According to GGA-PBEsol, KN3 (11-20) [R-3m] (6.2 Å film) has a computed smallest direct gap of 3.815 eV.